{"compound": "Ta₈Ti", "space_group": "I4/mmm, No. 139", "method": "PBEsol", "calculated density [g/cm3]": 15.77, "energy above the lowest-energy combination of other phases [meV atom⁻¹]": 23, "electronic density of states at the Fermi level N(EF) [per eV per atom]": 1.50}
{"compound": "Rh₃YP", "space_group": "I4mm, No. 107", "method": "r²SCAN", "calculated density [g/cm3]": 8.71, "energy above the lowest-energy combination of other phases [meV atom⁻¹]": 15, "E_coh [eV per atom]": 5.74, "electronic density of states at the Fermi level N(EF) [per eV per atom]": 0.42}
{"compound": "In₂BaTe₂Se₂", "space_group": "Cccm, No. 66", "method": "r²SCAN", "calculated density [g/cm3]": 5.17, "energy above the lowest-energy combination of other phases [meV atom⁻¹]": 16, "E_coh [eV per atom]": 3.46}
{"compound": "rhombohedral double perovskite BiBa₂SbO₆", "method": "r²SCAN+rVV10", "calculated density [g/cm3]": 7.46, "energy above the lowest-energy combination of other phases [meV atom⁻¹]": -64, "E_coh [eV per atom]": 4.97}
{"compound": "antiperovskite GaCr₃N", "space_group": "Pm3̄m, No. 221", "system": "spin polarisation off", "method": "r²SCAN", "calculated density [g/cm3]": 7.29, "E_coh [eV per atom]": 3.73, "electronic density of states at the Fermi level N(EF) [per eV per atom]": 0.991}
{"compound": "Ca₄NCl₅", "space_group": "C2/m, No. 12", "method": "r²SCAN+rVV10", "calculated density [g/cm3]": 2.51, "energy above the lowest-energy combination of other phases [meV atom⁻¹]": 36, "E_coh [eV per atom]": 4.42}
{"compound": "Sc₂LaO₄", "space_group": "Cmcm, No. 63", "method": "r²SCAN+rVV10", "calculated density [g/cm3]": 5.50, "energy above the lowest-energy combination of other phases [meV atom⁻¹]": 61, "E_coh [eV per atom]": 7.09, "electronic density of states at the Fermi level N(EF) [per eV per atom]": 0.20}
{"compound": "O′3-type Co₂Na₃SbO₆", "method": "r²SCAN+U", "calculated density [g/cm3]": 5.05, "energy above the lowest-energy combination of other phases [meV atom⁻¹]": -50}
{"compound": "Al₂Zn₃Se₆", "space_group": "C2, No. 5", "method": "r²SCAN+rVV10", "calculated density [g/cm3]": 4.70, "energy above the lowest-energy combination of other phases [meV atom⁻¹]": 13, "E_coh [eV per atom]": 3.52}
{"compound": "Nb2W3Mo2", "space_group": "I4/mmm", "method": "r²SCAN", "calculated density [g/cm3]": 13.48, "energy above the lowest-energy combination of other phases [meV atom⁻¹]": 20, "E_coh [eV per atom]": 6.94, "electronic density of states at the Fermi level N(EF) [per eV per atom]": 0.46}
{"compound": "GaNdSb₂", "space_group": "I4̄2d, No. 122", "method": "r²SCAN+rVV10", "calculated density [g/cm3]": 7.16, "energy above the lowest-energy combination of other phases [meV atom⁻¹]": 44, "electronic density of states at the Fermi level N(EF) [per eV per atom]": 0.22, "expt.": "GaNdSb2 (tetragonal, I41/amd): density 7.209 g/cm³ (single crystal, calculated from X-ray cell)"}
{"compound": "Pt₅ZrAs", "space_group": "P4/mmm, No. 123", "method": "r²SCAN", "calculated density [g/cm3]": 16.28, "E_coh [eV per atom]": 6.02, "electronic density of states at the Fermi level N(EF) [per eV per atom]": 0.36}
{"compound": "Ta₄SiC₂", "space_group": "Cmcm, No. 63", "method": "r²SCAN", "calculated density [g/cm3]": 13.71, "energy above the lowest-energy combination of other phases [meV atom⁻¹]": 65, "E_coh [eV per atom]": 8.02, "electronic density of states at the Fermi level N(EF) [per eV per atom]": 0.30}
{"compound": "Co₂O₅As", "space_group": "I4₁/amd, No. 141", "method": "r²SCAN", "calculated density [g/cm3]": 4.87, "energy above the lowest-energy combination of other phases [meV atom⁻¹]": 98, "E_coh [eV per atom]": 4.55, "electronic density of states at the Fermi level N(EF) [per eV per atom]": 0.16}
{"compound": "ZnSrOSe", "space_group": "P6₃mc, No. 186", "method": "r²SCAN+rVV10", "calculated density [g/cm3]": 5.06, "energy above the lowest-energy combination of other phases [meV atom⁻¹]": 3, "E_coh [eV per atom]": 4.32}
{"compound": "α-AgSbS2", "space_group": "C2/c", "method": "r²SCAN+rVV10", "calculated density [g/cm3]": 5.25, "energy above the lowest-energy combination of other phases [meV atom⁻¹]": -4, "E_coh [eV per atom]": 3.29, "expt.": "density 5.25 g/cm³ (miargyrite)"}
{"compound": "RuMo₃B₃", "space_group": "Cmcm, No. 63", "method": "r²SCAN", "calculated density [g/cm3]": 9.17, "energy above the lowest-energy combination of other phases [meV atom⁻¹]": 46, "E_coh [eV per atom]": 6.37, "electronic density of states at the Fermi level N(EF) [per eV per atom]": 0.54}
{"compound": "SrCu16Fe7Sn8Se32", "space_group": "I-42m", "method": "r²SCAN", "calculated density [g/cm3]": 5.50, "energy above the lowest-energy combination of other phases [meV atom⁻¹]": 46, "E_coh [eV per atom]": 3.58, "electronic density of states at the Fermi level N(EF) [per eV per atom]": 0.00}
{"compound": "Zr₃Ba₄O₁₀", "space_group": "I4/mmm, No. 139", "method": "r²SCAN", "calculated density [g/cm3]": 6.10, "energy above the lowest-energy combination of other phases [meV atom⁻¹]": 0, "E_coh [eV per atom]": 6.65}
{"compound": "Pb₃GeS₄", "space_group": "Pm, No. 6", "method": "r²SCAN", "calculated density [g/cm3]": 6.66, "energy above the lowest-energy combination of other phases [meV atom⁻¹]": 54, "E_coh [eV per atom]": 3.56}
{"compound": "Bi₃CuZr₅", "space_group": "P6₃/mcm, No. 193", "method": "r²SCAN", "calculated density [g/cm3]": 9.66, "energy above the lowest-energy combination of other phases [meV atom⁻¹]": -67, "E_coh [eV per atom]": 4.84, "electronic density of states at the Fermi level N(EF) [per eV per atom]": 0.50}
{"compound": "Co₅Fe₄Ge", "space_group": "C2/m, No. 12", "method": "r²SCAN", "calculated density [g/cm3]": 8.49, "energy above the lowest-energy combination of other phases [meV atom⁻¹]": 6, "E_coh [eV per atom]": 4.82, "electronic density of states at the Fermi level N(EF) [per eV per atom]": 0.24}
{"compound": "Sn₁₅FeBi₁₆O₅₆", "space_group": "C2/m, No. 12", "method": "PBEsol", "calculated density [g/cm3]": 8.41, "energy above the lowest-energy combination of other phases [meV atom⁻¹]": 17}
{"compound": "RbYCdS3", "space_group": "Cmcm", "method": "r²SCAN+rVV10", "calculated density [g/cm3]": 3.97, "energy above the lowest-energy combination of other phases [meV atom⁻¹]": 47, "E_coh [eV per atom]": 4.29}